Calculated properties

r2SCAN gives GaAu2CaGe in P4/nmm (remark: metallic, and in good metals electrons carry most of the heat) a Pugh's ductility index (B/G) of 3.68, a longitudinal speed of sound of 3.54 km/s, a shear wave velocity of 1.58 km/s, a mean sound speed of 1.79 km/s, a Debye temperature θD of 195 K and a glass limit of κ_lat of 0.50 W/(m·K). r2SCAN predicts that stannite Cu2ZnSiS4 in I-42m has a Pugh's ductility index (B/G) of 2.29, a longitudinal speed of sound of 5.88 km/s, a shear wave velocity of 3.09 km/s, a mean sound speed of 3.45 km/s, a Debye temperature θD of 393 K and a glass limit of κ_lat of 0.98 W/(m·K). r2SCAN predicts that Cr4MgS8 in R3m (remark: metallic, and in good metals electrons carry most of the heat) has a Pugh's ductility index (B/G) of 1.78, a longitudinal speed of sound of 5.58 km/s, a shear wave velocity of 3.16 km/s, a mean sound speed of 3.51 km/s, a Debye temperature θD of 397 K and a glass limit of κ_lat of 0.95 W/(m·K). r2SCAN+rVV10 predicts that C6H11N3O3 in P2_1 has a Pugh's ductility index (B/G) of 2.45, a longitudinal speed of sound of 4.24 km/s, a shear wave velocity of 2.18 km/s, a mean sound speed of 2.44 km/s, a Debye temperature θD of 350 K and a glass limit of κ_lat of 1.1 W/(m·K). r2SCAN+rVV10 gives Rb5GeP3 in Pnma a Pugh's ductility index (B/G) of 2.03, a longitudinal speed of sound of 3.17 km/s, a shear wave velocity of 1.73 km/s, a mean sound speed of 1.93 km/s, a Debye temperature θD of 180 K and a glass limit of κ_lat of 0.36 W/(m·K). r2SCAN gives Pb2B2O5 in P1 a Pugh's ductility index (B/G) of 1.79, a longitudinal speed of sound of 3.54 km/s, a shear wave velocity of 2.00 km/s, a mean sound speed of 2.22 km/s, a Debye temperature θD of 278 K and a glass limit of κ_lat of 0.74 W/(m·K). r2SCAN gives GaPd4Y5 in P4/mmm (remark: metallic, and in good metals electrons carry most of the heat) a Pugh's ductility index (B/G) of 2.62, a longitudinal speed of sound of 4.35 km/s, a shear wave velocity of 2.19 km/s, a mean sound speed of 2.46 km/s, a Debye temperature θD of 262 K and a glass limit of κ_lat of 0.62 W/(m·K). r2SCAN gives Sr2Pt7AlP3 in I-4m2 (remark: metallic, and in good metals electrons carry most of the heat) a Pugh's ductility index (B/G) of 3.12, a longitudinal speed of sound of 4.29 km/s, a shear wave velocity of 2.03 km/s, a mean sound speed of 2.29 km/s, a Debye temperature θD of 263 K and a glass limit of κ_lat of 0.69 W/(m·K). r2SCAN gives AgPtLa2 in P2_1/m (remark: metallic, and in good metals electrons carry most of the heat) a Pugh's ductility index (B/G) of 5.07, a longitudinal speed of sound of 3.06 km/s, a shear wave velocity of 1.21 km/s, a mean sound speed of 1.37 km/s, a Debye temperature θD of 136 K and a glass limit of κ_lat of 0.34 W/(m·K). r2SCAN gives MgCaSi2 in Pnma a Pugh's ductility index (B/G) of 1.44, a longitudinal speed of sound of 6.82 km/s, a shear wave velocity of 4.09 km/s, a mean sound speed of 4.52 km/s, a Debye temperature θD of 488 K and a glass limit of κ_lat of 1.1 W/(m·K). r2SCAN predicts that In2AuAgPd2Zr2 in P-4m2 (remark: metallic, and in good metals electrons carry most of the heat) has a Pugh's ductility index (B/G) of 5.01, a longitudinal speed of sound of 4.10 km/s, a shear wave velocity of 1.63 km/s, a mean sound speed of 1.84 km/s, a Debye temperature θD of 207 K and a glass limit of κ_lat of 0.58 W/(m·K). r2SCAN+rVV10 predicts that Y6Sb2PTe3 in C2/m (remark: metallic, and in good metals electrons carry most of the heat) has a Pugh's ductility index (B/G) of 1.62, a longitudinal speed of sound of 4.59 km/s, a shear wave velocity of 2.67 km/s, a mean sound speed of 2.96 km/s, a Debye temperature θD of 290 K and a glass limit of κ_lat of 0.60 W/(m·K). r2SCAN predicts that Rh2GeSi in P2_1/m (remark: metallic, and in good metals electrons carry most of the heat) has a Pugh's ductility index (B/G) of 2.32, a longitudinal speed of sound of 5.77 km/s, a shear wave velocity of 3.02 km/s, a mean sound speed of 3.37 km/s, a Debye temperature θD of 413 K and a glass limit of κ_lat of 1.1 W/(m·K). r2SCAN gives Ni6CoSb in P4/mmm (remark: metallic, and in good metals electrons carry most of the heat) a Pugh's ductility index (B/G) of 2.26, a longitudinal speed of sound of 5.72 km/s, a shear wave velocity of 3.02 km/s, a mean sound speed of 3.38 km/s, a Debye temperature θD of 443 K and a glass limit of κ_lat of 1.3 W/(m·K). r2SCAN gives SrNiPtAl5 in Imm2 (remark: metallic, and in good metals electrons carry most of the heat) a Pugh's ductility index (B/G) of 1.54, a longitudinal speed of sound of 5.43 km/s, a shear wave velocity of 3.20 km/s, a mean sound speed of 3.55 km/s, a Debye temperature θD of 401 K and a glass limit of κ_lat of 0.95 W/(m·K). r2SCAN+U predicts that SnNiF4 in P-1 has a Pugh's ductility index (B/G) of 1.21, a longitudinal speed of sound of 3.91 km/s, a shear wave velocity of 2.45 km/s, a mean sound speed of 2.70 km/s, a Debye temperature θD of 339 K and a glass limit of κ_lat of 0.87 W/(m·K).